DFT results

formula & symmetry & case & functional & remark & result \\
\hline
RbLaO2 & R-3m & (11-20) surface, 7.5 Å film & PBE & - & average nearest-neighbor distance 2.413 Å; film thickness (nucleus to nucleus) 5.926 Å; shortest interatomic distance 2.243 Å \\
Sn$_{4}$SeS$_{7}$ & #160 & - & r2SCAN & doubtful: it includes the strain energy of another functional's geometry & formation energy from the elements -0.5 eV/atom \\
W2MoO9 & P-3m1 & - & PBE & - & cell parameter a 5.407 Å; c lattice constant 6.620 Å; theoretical density 6.021 g cm⁻³; average nearest-neighbor distance 1.910 Å; mean interatomic distance between tungsten and its 6 nearest neighbouring atoms 1.914 Å \\
VRbF$_{3}$ & #221 & W incorporated on the vanadium sublattice (W$_{V}$), on 1 of 8 sublattice sites & r2SCAN & - & net spin magnetization integrated over the cell 0.926 Bohr magnetons; maximum local spin moment 2.677 Bohr magnetons \\
CaCdGeP2 & P63mc & Au substituting for Cd, 1 in 6 & PW91 & doubtful: it includes the strain energy of another functional's geometry & ΔE$_{sub}$ 0.4 eV \\
Pd4AsP3Br4 & P1 & - & PBE & doubtful: the cell and its end members may not have kept one structure & mixing energy relative to PdPBr and PdAsBr in the P212121 structure -3.106 meV/atom \\
MoWTe$_{4}$ & #51 & sheet, thickness of 2 layers & PBEsol & - & CBM depth below vacuum 3.8 eV \\
In3GaSb4 & P-43m & - & PBEsol & doubtful & Voigt–Reuss–Hill shear modulus 14.69 GPa; E$_{VRH}$ 39.72 GPa; Γ-point frequency of the computational cell's topmost phonon branch 187.6 cm^-1; Poisson's ratio (Voigt–Reuss–Hill average) 0.352; H$_{V}$ (empirical estimate) 2.218 GPa; speed of sound (longitudinal, polycrystalline) 3.376 km s⁻¹ \\